DFT results

At the r²SCAN on HSE06 geometries level, an yttrium atom occupying a zirconium lattice site paired with an yttrium atom occupying a zirconium lattice site (Y_Zr–Y_Zr) in ZrSiO4 (zirconium silicate) [I4_1/amd] (charge -1, spin 1/2, about Cs symmetry, nucleus: O with 1 Si at 1.62 Å, 1 Zr at 2.11 Å and 1 Y at 2.39 Å, 2.85 Å from the atom with the most spin, mean of 2 alike) shows a quadrupole coupling eQVzz/h of ¹⁷O of -2.90 MHz and a net spin on the atom (in its Voronoi cell) of 0.043 electrons.
At the r²SCAN on HSE06 geometries level, a beryllium atom occupying an aluminum lattice site (Be_Al) in α-alumina [R-3c] (charge +2, spin 3/2, about C3 symmetry, nucleus: O with 1 Be at 1.58 Å and 3 Al at 1.88 to 2.05 Å, 2.76 Å from the atom with the most spin, mean of 3 alike) shows a quadrupole coupling eQVzz/h of ¹⁷O of 1.51 MHz and a net spin on the atom (in its Voronoi cell) of 0.044 electrons.
At the r²SCAN on HSE06 geometries level, a phosphorus atom occupying a silicon lattice site paired with a carbon atom occupying a nitrogen lattice site (P_Si–C_N) in sinoite (disilicon dinitride oxide) (charge +1, spin 1/2, about C1 symmetry, nucleus: O with 1 P at 1.56 Å and 1 Si at 1.69 Å, 2.63 Å from the atom with the most spin) shows a quadrupole coupling eQVzz/h of ¹⁷O of -7.14 MHz and a net spin on the atom (in its Voronoi cell) of 0.034 electrons.
At the r²SCAN on HSE06 geometries level, La on Zr's site next to Ti on Hf's site in HfZrO4 [Pc] (polar orthorhombic phase, Hf and Zr in alternate (001) planes, charge -2, spin 1/2, about C1 symmetry, nucleus: O with 1 Ti at 1.92 Å, 1 Hf at 2.03 Å and 1 La at 2.40 Å, 1.92 Å from the atom with the most spin) shows a quadrupole coupling eQVzz/h of ¹⁷O of 1.13 MHz and a net spin on the atom (in its Voronoi cell) of -0.003 electrons.
According to r²SCAN on HSE06 geometries, a silicon atom occupying a zirconium lattice site paired with a silicon atom occupying a zirconium lattice site (Si_Zr–Si_Zr) in m-zirconia (charge +1, spin 1/2, about C1 symmetry, nucleus: O with 4 Zr at 2.15 to 2.37 Å, 2.5 Å from the atom with the most spin) has a quadrupole coupling eQVzz/h of ¹⁷O of -0.89 MHz and a net spin on the atom (in its Voronoi cell) of 0.047 electrons.
At the r²SCAN on HSE06 geometries level, a zirconium atom occupying a hafnium lattice site paired with a titanium atom occupying a hafnium lattice site (Zr_Hf–Ti_Hf) in baddeleyite-type hafnium oxide (charge +1, spin 1/2, about C1 symmetry, nucleus: O with 1 Ti at 1.88 Å and 2 Hf at 2.16 to 2.21 Å, 2.59 Å from the atom with the most spin) shows a quadrupole coupling eQVzz/h of ¹⁷O of -1.97 MHz and a net spin on the atom (in its Voronoi cell) of 0.110 electrons.
According to r²SCAN on HSE06 geometries, an oxygen monovacancy paired with an indium atom occupying a gallium lattice site (V_O–In_Ga) in beta-gallium oxide [C2/m] (charge +1, spin 1/2, on the Ga site with 4 O at a mean 1.84 Å and the O site with 3 Ga at a mean 1.91 Å, about Cs symmetry, nucleus: O with 3 Ga at 1.85 to 1.90 Å, 3.37 Å from the atom with the most spin, mean of 2 alike) (remark: this charge is never the stable one) has a quadrupole coupling eQVzz/h of ¹⁷O of 6.82 MHz and a net spin on the atom (in its Voronoi cell) of 0.024 electrons.
According to PBEsol on HSE06 geometries, a germanium monovacancy paired with an arsenic atom occupying a germanium lattice site (V_Ge–As_Ge) in argutite (germanium dioxide) (charge -2, spin 1/2, about C1 symmetry, nucleus: O with 2 Ge at 1.77 Å, 2.78 Å from the atom with the most spin) (remark: the sign means little, as η is near 1) has a quadrupole coupling eQVzz/h of ¹⁷O of -6.23 MHz.
At the PBEsol on HSE06 geometries level, an yttrium atom occupying a hafnium lattice site paired with an yttrium atom occupying a hafnium lattice site (Y_Hf–Y_Hf) in HfSiO4 (hafnium silicate) [I4_1/amd] (charge 0, spin 1, about C2h symmetry, nucleus: O with 1 Si at 1.61 Å, 1 Y at 2.20 Å and 1 Hf at 2.23 Å, 2.91 Å from the atom with the most spin, mean of 4 alike) (remark: the sign means little, as η is near 1) shows a quadrupole coupling eQVzz/h of ¹⁷O of 2.02 MHz.
At the r²SCAN on HSE06 geometries level, a technetium atom occupying a titanium lattice site (Tc_Ti) in rutile (titanium dioxide) (charge +2, spin 1/2, about C2 symmetry, nucleus: O with 1 Tc at 1.74 Å and 2 Ti at 2.20 Å, 1.74 Å from the atom with the most spin) shows a quadrupole coupling eQVzz/h of ¹⁷O of -0.70 MHz and a net spin on the atom (in its Voronoi cell) of -0.029 electrons.
According to r²SCAN on HSE06 geometries, a hafnium atom occupying a silicon lattice site paired with a carbon atom occupying a silicon lattice site (Hf_Si–C_Si) in α-quartz silica [P3_221] (charge +1, spin 1/2, about C1 symmetry, nucleus: O with 2 Si at 1.60 to 1.62 Å, 2.52 Å from the atom with the most spin) has a quadrupole coupling eQVzz/h of ¹⁷O of -4.52 MHz and a net spin on the atom (in its Voronoi cell) of 0.081 electrons.
At the r²SCAN on HSE06 geometries level, a technetium atom occupying a tin lattice site (Tc_Sn) in rutile tin dioxide (charge +1, spin 1, about C2h symmetry, nucleus: O with 1 Tc at 1.95 Å and 2 Sn at 2.14 Å, 1.95 Å from the atom with the most spin, mean of 2 alike) shows a quadrupole coupling eQVzz/h of ¹⁷O of 3.26 MHz and a net spin on the atom (in its Voronoi cell) of 0.006 electrons.